Computed values

Calculations on monolayer H-terminated Ge(111) (one H per top Ge atom) after adsorbing 1.6 HF molecules per nm² (surface area of 1.25 nm² per cell) with r²SCAN+rVV10 (remark: a rebuilt layer, which a real surface needn't reach; this method missed its lab check on level shifts) yield a shift of the vacuum level from the unmodified surface, relative to the potential deep in the slab of 0.58 eV.